{"formula": "Zr5CdPb3", "sg": "#193", "case": "r2SCAN-relaxed structure", "xc": "LAK + Boltzmann transport with a constant relaxation time", "remark": "the same calculation in r2SCAN missed its lab check on Hall coefficients for a constant mean free path; so anisotropic that a polycrystal's value can lie far from the mean", "weak-field ordinary Hall coefficient at 295 K with the magnetic field along the a axis [×10⁻¹⁰ m³/C]": -5.90, "ordinary Hall coefficient R0 in the low-field limit (T = 295 K, H ∥ c, negative for electrons) [×10⁻¹⁰ m³/C]": 11.8, "ordinary RH at 295 K (low-field limit, directional average, negative if electron-like) [×10⁻¹⁰ m³/C]": -0.009}